compound; system; functional; remark; zero-point energy correction to the activation energy [eV]
otherwise saturated H/Si(001)-(2×1) surface; "reaction GeCl3* + H* → GeCl2* + HCl(g) (elimination from an adsorbed fragment; the group's Cl leaves with the other site's H) at the two atoms of one dimer (Si-GeCl3 and Si-H), 2.36 nm² supercell"; r2SCAN+rVV10; the saddle may be that of another motion; -0.07